Calculated properties

rev-vdW-DF2 run on reaction HCOOH* → HCO* + OH* on Ru(0001) precovered with 2.9 tmm per nm², 1.02 nm² cell, tmm: trimethylenemethane (remark: this method missed its lab check on clean surfaces' barriers; any barrier to entering the layer is left out) finished: transition-state energy relative to the gas-phase reactant = -0.30 eV